Relaxed structures from a DFT study of SiH2I adsorbed on Si-terminated TaSi2(10-12) precovered with 17.7 Ta per nm²

They can include metastable forms and reference structures, such as a clean host or a free molecule. Learned potentials proposed many of the starting structures, and made any amorphous part.

A slab (H2ISi61Ta54), relaxed in rev-vdW-DF2 with the first 45 atoms held:
118
Lattice="14.3049 0 0 -4.6427 10.6756 0 0 0 27.5" pbc="T T F"
Si 10.787 1.638 6
Si 6.519 2.264 6.038
Si -0.298 5.197 6
Si 9.74 5.822 6.038
Si 2.923 8.755 6
Si -1.344 9.381 6.038
Si 13.721 0.529 6.488
Si 2.636 4.087 6.488
Si 5.857 7.646 6.488
Ta 8.317 0.564 6.88
Si 4.068 1.101 6.86
Ta 11.538 4.123 6.88
Si 7.289 4.66 6.86
Ta 0.454 7.681 6.88
Si 10.509 8.218 6.86
Ta 0.257 3.004 7.31
Ta 3.478 6.563 7.31
Ta 6.698 10.121 7.31
Ta 1.67 0.107 7.74
Ta 4.891 3.665 7.74
Ta 8.112 7.224 7.74
Si 9.069 3.049 7.759
Si -2.015 6.607 7.759
Si 1.205 10.166 7.759
Si 12.182 1.921 8.132
Si 1.098 5.48 8.132
Si 4.319 9.038 8.132
Si 6.761 2.045 8.581
Si 2.493 2.671 8.62
Si 9.981 5.604 8.581
Si 5.714 6.229 8.62
Si -1.103 9.162 8.581
Si 8.935 9.788 8.62
Si 9.695 0.936 9.069
Si -1.389 4.494 9.069
Si 1.831 8.053 9.069
Si 0.042 1.508 9.442
Si 3.263 5.067 9.442
Si 6.483 8.625 9.442
Ta 4.291 0.971 9.461
Ta 7.512 4.53 9.461
Ta 10.733 8.088 9.461
Ta 10.536 3.411 9.891
Ta -0.548 6.97 9.891
Ta 2.672 10.528 9.891
Ta 11.947 0.491 10.336
Ta 0.858 4.047 10.345
Si 8.252 7 10.345
Ta 4.091 7.618 10.327
Si 5.034 3.444 10.374
Si -2.834 10.561 10.362
Si 8.146 2.33 10.727
Si 11.368 5.884 10.696
Si 0.308 9.449 10.685
Si 2.728 2.437 11.211
Si 12.803 2.994 11.206
Si 5.945 5.982 11.182
Si 1.719 6.598 11.153
Si 9.186 9.552 11.18
Si 4.911 10.164 11.198
Si 8.906 4.839 11.617
Si -2.18 8.39 11.618
Si 5.689 1.315 11.661
Si 10.287 1.936 12.033
Si -0.822 5.522 12.023
Si 2.441 9.056 11.992
Ta 3.479 4.908 12.109
Ta 6.705 8.465 12.059
Ta 0.319 1.355 12.178
Ta 3.385 0.186 12.401
Ta 6.567 3.778 12.445
Ta 9.763 7.295 12.421
Ta 11.186 4.415 12.799
Ta 0.108 7.957 12.755
Ta 7.952 0.865 12.857
Si 12.026 0.256 12.956
Si 1.026 3.998 12.956
Si 4.198 7.372 12.96
Si 6.841 6.247 13.505
Si 9.968 9.665 13.528
Si 3.269 2.699 13.696
Si 12.812 2.803 13.839
Si 1.938 6.569 13.784
Si 5.13 9.991 13.841
Ta 8.904 4.86 14.248
Ta 5.501 1.411 14.316
Ta -2.138 8.374 14.255
Ta 2.603 9.088 14.511
Ta 10.429 1.84 14.592
Ta -0.694 5.444 14.552
Si -0.071 9.789 14.597
Si 7.589 2.798 14.689
Si 10.891 6.311 14.65
Ta 2.041 0.455 14.775
Ta 5.006 4.492 14.79
Ta 8.335 7.952 14.884
Ta 13.299 0.596 15.13
Ta 5.493 7.829 15.124
Ta 0.626 2.752 15.191
Ta 2.261 4.679 15.312
Ta 8.324 0.619 15.885
Ta 11.503 4.124 15.882
Ta 0.499 7.619 15.93
Ta 3.278 6.897 16.14
Ta 6.582 10.047 16.079
Ta 7.093 5.542 16.182
Ta -3.947 9.088 16.245
Ta 3.635 2.213 16.324
Ta 9.003 3.344 16.737
Ta -2.024 6.897 16.734
Ta 1.241 10.416 16.754
Ta 6.271 2.522 16.934
Ta 9.592 6.126 16.909
Ta -1.396 9.734 16.936
H 4.499 2.627 18.027
H 6.226 0.969 18.25
Si 4.318 0.846 18.525
I 4.517 1.532 20.927

A slab (H2ISi61Ta54), relaxed in rev-vdW-DF2 with the first 45 atoms held:
118
Lattice="14.3049 0 0 -4.6427 10.6756 0 0 0 27.5" pbc="T T F"
Si 10.787 1.638 6
Si 6.519 2.264 6.038
Si -0.298 5.197 6
Si 9.74 5.822 6.038
Si 2.923 8.755 6
Si -1.344 9.381 6.038
Si 13.721 0.529 6.488
Si 2.636 4.087 6.488
Si 5.857 7.646 6.488
Ta 8.317 0.564 6.88
Si 4.068 1.101 6.86
Ta 11.538 4.123 6.88
Si 7.289 4.66 6.86
Ta 0.454 7.681 6.88
Si 10.509 8.218 6.86
Ta 0.257 3.004 7.31
Ta 3.478 6.563 7.31
Ta 6.698 10.121 7.31
Ta 1.67 0.107 7.74
Ta 4.891 3.665 7.74
Ta 8.112 7.224 7.74
Si 9.069 3.049 7.759
Si -2.015 6.607 7.759
Si 1.205 10.166 7.759
Si 12.182 1.921 8.132
Si 1.098 5.48 8.132
Si 4.319 9.038 8.132
Si 6.761 2.045 8.581
Si 2.493 2.671 8.62
Si 9.981 5.604 8.581
Si 5.714 6.229 8.62
Si -1.103 9.162 8.581
Si 8.935 9.788 8.62
Si 9.695 0.936 9.069
Si -1.389 4.494 9.069
Si 1.831 8.053 9.069
Si 0.042 1.508 9.442
Si 3.263 5.067 9.442
Si 6.483 8.625 9.442
Ta 4.291 0.971 9.461
Ta 7.512 4.53 9.461
Ta 10.733 8.088 9.461
Ta 10.536 3.411 9.891
Ta -0.548 6.97 9.891
Ta 2.672 10.528 9.891
Ta 11.95 0.492 10.345
Ta 0.862 4.045 10.344
Ta 4.087 7.619 10.317
Si 5.028 3.442 10.361
Si 8.259 7.001 10.353
Si -2.833 10.564 10.361
Si 8.152 2.332 10.719
Si 11.359 5.887 10.707
Si 0.305 9.449 10.685
Si 1.725 6.586 11.139
Si 2.731 2.432 11.214
Si 12.794 3.001 11.217
Si 5.946 5.993 11.181
Si 9.186 9.555 11.191
Si 4.916 10.161 11.182
Si 5.68 1.308 11.646
Si -2.171 8.392 11.607
Si 8.891 4.846 11.651
Si 10.288 1.934 12.028
Si -0.822 5.513 12.02
Si 2.444 9.05 11.99
Ta 3.493 4.911 12.099
Ta 6.701 8.471 12.058
Ta 0.32 1.363 12.175
Ta 3.373 0.178 12.417
Ta 6.551 3.773 12.428
Ta 9.767 7.318 12.434
Ta 0.124 7.938 12.746
Ta 7.945 0.847 12.821
Ta 11.165 4.433 12.824
Si 1.037 3.981 12.946
Si 4.206 7.395 12.936
Si 12.034 0.223 12.993
Si 6.765 6.265 13.538
Si 10.048 9.705 13.531
Si 3.377 2.701 13.668
Si 12.805 2.789 13.805
Si 1.964 6.555 13.79
Si 5.115 10.036 13.828
Ta -2.097 8.332 14.224
Ta 5.554 1.372 14.297
Ta 8.816 4.912 14.302
Ta -0.666 5.43 14.549
Ta 2.582 9.099 14.52
Ta 10.429 1.839 14.583
Si 7.656 2.749 14.636
Si -0.067 9.768 14.578
Si 10.839 6.333 14.694
Ta 5.132 4.402 14.826
Ta 2.121 0.48 14.857
Ta 8.258 8.048 14.859
Ta 13.345 0.601 15.148
Ta 5.432 7.925 15.133
Ta 0.585 2.781 15.182
Ta 2.339 4.616 15.247
Ta 8.267 0.593 15.927
Ta 11.536 4.111 15.854
Ta 0.523 7.613 15.924
Ta 3.303 6.865 16.134
Ta 6.566 10.114 16.09
Ta -3.909 8.99 16.196
Ta 3.785 2.163 16.282
Ta 6.985 5.789 16.315
Ta 9.04 3.333 16.738
Ta -1.999 6.806 16.73
Ta 1.151 10.517 16.71
Ta -1.39 9.559 16.925
Ta 6.327 2.693 16.953
Ta 9.599 6.084 16.959
H 6.678 5.81 18.212
Si 7.562 4.435 18.527
H 6.215 3.43 18.755
I 7.781 5.051 20.947

A slab (H2ISi61Ta54), relaxed in rev-vdW-DF2 with the first 45 atoms held:
118
Lattice="14.3049 0 0 -4.6427 10.6756 0 0 0 27.5" pbc="T T F"
Si 10.787 1.638 6
Si 6.519 2.264 6.038
Si -0.298 5.197 6
Si 9.74 5.822 6.038
Si 2.923 8.755 6
Si -1.344 9.381 6.038
Si 13.721 0.529 6.488
Si 2.636 4.087 6.488
Si 5.857 7.646 6.488
Ta 8.317 0.564 6.88
Si 4.068 1.101 6.86
Ta 11.538 4.123 6.88
Si 7.289 4.66 6.86
Ta 0.454 7.681 6.88
Si 10.509 8.218 6.86
Ta 0.257 3.004 7.31
Ta 3.478 6.563 7.31
Ta 6.698 10.121 7.31
Ta 1.67 0.107 7.74
Ta 4.891 3.665 7.74
Ta 8.112 7.224 7.74
Si 9.069 3.049 7.759
Si -2.015 6.607 7.759
Si 1.205 10.166 7.759
Si 12.182 1.921 8.132
Si 1.098 5.48 8.132
Si 4.319 9.038 8.132
Si 6.761 2.045 8.581
Si 2.493 2.671 8.62
Si 9.981 5.604 8.581
Si 5.714 6.229 8.62
Si -1.103 9.162 8.581
Si 8.935 9.788 8.62
Si 9.695 0.936 9.069
Si -1.389 4.494 9.069
Si 1.831 8.053 9.069
Si 0.042 1.508 9.442
Si 3.263 5.067 9.442
Si 6.483 8.625 9.442
Ta 4.291 0.971 9.461
Ta 7.512 4.53 9.461
Ta 10.733 8.088 9.461
Ta 10.536 3.411 9.891
Ta -0.548 6.97 9.891
Ta 2.672 10.528 9.891
Ta 11.947 0.491 10.335
Ta 0.86 4.048 10.347
Si 8.253 7 10.345
Ta 4.09 7.617 10.327
Si 5.033 3.445 10.371
Si -2.834 10.563 10.364
Si 8.148 2.33 10.724
Si 11.367 5.887 10.698
Si 0.307 9.446 10.687
Si 2.729 2.437 11.213
Si 12.799 2.998 11.206
Si 5.947 5.986 11.183
Si 1.718 6.596 11.152
Si 9.186 9.553 11.18
Si 4.914 10.159 11.191
Si 8.901 4.841 11.623
Si -2.179 8.393 11.621
Si 5.693 1.313 11.654
Si 10.286 1.936 12.031
Si -0.821 5.518 12.024
Si 2.441 9.052 11.996
Ta 3.483 4.913 12.103
Ta 6.709 8.467 12.062
Ta 0.312 1.357 12.172
Ta 3.385 0.191 12.4
Ta 6.564 3.776 12.442
Ta 9.763 7.301 12.422
Ta 7.954 0.851 12.841
Ta 11.178 4.419 12.799
Ta 0.109 7.952 12.76
Si 12.025 0.261 12.954
Si 1.028 3.983 12.958
Si 4.201 7.376 12.962
Si 6.83 6.254 13.518
Si 9.967 9.673 13.531
Si 3.338 2.703 13.68
Si 12.803 2.804 13.825
Si 1.939 6.558 13.79
Si 5.129 9.999 13.845
Ta 5.535 1.395 14.307
Ta 8.89 4.874 14.261
Ta -2.139 8.386 14.262
Ta 2.61 9.089 14.518
Ta 10.422 1.848 14.589
Ta -0.691 5.443 14.555
Si 10.891 6.314 14.646
Si -0.07 9.792 14.591
Si 7.636 2.77 14.662
Ta 2.045 0.469 14.773
Ta 5.051 4.474 14.795
Ta 8.341 7.957 14.887
Ta 13.294 0.602 15.132
Ta 5.489 7.847 15.133
Ta 0.595 2.758 15.194
Ta 2.294 4.637 15.284
Ta 8.318 0.617 15.915
Ta 11.505 4.128 15.881
Ta 0.498 7.618 15.925
Ta 3.296 6.861 16.126
Ta 6.58 10.065 16.08
Ta 7.097 5.584 16.212
Ta 3.648 2.155 16.315
Ta -3.942 9.116 16.25
Ta 9.006 3.359 16.739
Ta -2.025 6.921 16.725
Ta 1.227 10.403 16.743
Ta 6.28 2.571 16.916
Ta 9.608 6.139 16.917
Ta -1.374 9.768 16.94
H 3.151 1.127 17.969
H 0.131 10.118 18.361
Si 4.755 1.297 18.559
I 4.181 1.123 20.982

A slab (H2ISi61Ta54), relaxed in rev-vdW-DF2 with the first 45 atoms held:
118
Lattice="14.3049 0 0 -4.6427 10.6756 0 0 0 27.5" pbc="T T F"
Si 10.787 1.638 6
Si 6.519 2.264 6.038
Si -0.298 5.197 6
Si 9.74 5.822 6.038
Si 2.923 8.755 6
Si -1.344 9.381 6.038
Si 13.721 0.529 6.488
Si 2.636 4.087 6.488
Si 5.857 7.646 6.488
Ta 8.317 0.564 6.88
Si 4.068 1.101 6.86
Ta 11.538 4.123 6.88
Si 7.289 4.66 6.86
Ta 0.454 7.681 6.88
Si 10.509 8.218 6.86
Ta 0.257 3.004 7.31
Ta 3.478 6.563 7.31
Ta 6.698 10.121 7.31
Ta 1.67 0.107 7.74
Ta 4.891 3.665 7.74
Ta 8.112 7.224 7.74
Si 9.069 3.049 7.759
Si -2.015 6.607 7.759
Si 1.205 10.166 7.759
Si 12.182 1.921 8.132
Si 1.098 5.48 8.132
Si 4.319 9.038 8.132
Si 6.761 2.045 8.581
Si 2.493 2.671 8.62
Si 9.981 5.604 8.581
Si 5.714 6.229 8.62
Si -1.103 9.162 8.581
Si 8.935 9.788 8.62
Si 9.695 0.936 9.069
Si -1.389 4.494 9.069
Si 1.831 8.053 9.069
Si 0.042 1.508 9.442
Si 3.263 5.067 9.442
Si 6.483 8.625 9.442
Ta 4.291 0.971 9.461
Ta 7.512 4.53 9.461
Ta 10.733 8.088 9.461
Ta 10.536 3.411 9.891
Ta -0.548 6.97 9.891
Ta 2.672 10.528 9.891
Ta 11.947 0.49 10.335
Ta 0.859 4.048 10.346
Si 8.252 6.998 10.345
Ta 4.091 7.616 10.327
Si 5.037 3.444 10.376
Si -2.834 10.561 10.362
Si 8.143 2.331 10.73
Si 11.367 5.885 10.698
Si 0.307 9.448 10.685
Si 2.73 2.438 11.209
Si 12.803 2.994 11.204
Si 5.945 5.979 11.185
Si 1.717 6.598 11.154
Si 9.188 9.553 11.18
Si 4.911 10.162 11.194
Si 8.903 4.836 11.622
Si -2.182 8.39 11.621
Si 5.691 1.312 11.661
Si 10.288 1.934 12.031
Si -0.822 5.521 12.024
Si 2.441 9.052 11.983
Ta 3.482 4.909 12.107
Ta 6.707 8.465 12.059
Ta 0.322 1.357 12.178
Ta 3.385 0.187 12.399
Ta 9.759 7.295 12.425
Ta 6.565 3.773 12.456
Ta 11.182 4.411 12.797
Ta 0.106 7.958 12.758
Ta 7.953 0.856 12.856
Si 12.029 0.26 12.953
Si 1.031 3.995 12.955
Si 4.198 7.372 12.961
Si 6.842 6.248 13.508
Si 9.963 9.67 13.533
Si 3.294 2.706 13.69
Si 12.819 2.81 13.835
Si 1.936 6.572 13.786
Si 5.143 9.989 13.837
Ta 5.51 1.408 14.318
Ta 8.899 4.859 14.257
Ta -2.15 8.377 14.26
Ta 2.606 9.084 14.496
Ta 10.444 1.848 14.588
Ta -0.688 5.444 14.553
Si 10.898 6.3 14.644
Si -0.08 9.79 14.597
Si 7.616 2.77 14.7
Ta 2.047 0.461 14.768
Ta 5.013 4.511 14.807
Ta 8.336 7.957 14.886
Ta 13.293 0.605 15.131
Ta 5.496 7.83 15.125
Ta 0.627 2.756 15.192
Ta 2.268 4.677 15.303
Ta 8.36 0.581 15.88
Ta 11.511 4.121 15.886
Ta 0.483 7.621 15.927
Ta 3.261 6.915 16.141
Ta 6.582 10.045 16.086
Ta 7.092 5.556 16.197
Ta -3.95 9.113 16.249
Ta 3.633 2.23 16.32
Ta 9.03 3.359 16.741
Ta -2.03 6.906 16.736
Ta 1.254 10.371 16.742
Ta 6.251 2.516 16.93
Ta 9.596 6.126 16.905
Ta -1.395 9.755 16.947
H 7.359 0.896 17.553
H 4.507 2.678 18.005
Si 4.456 0.867 18.491
I 4.685 1.595 20.885
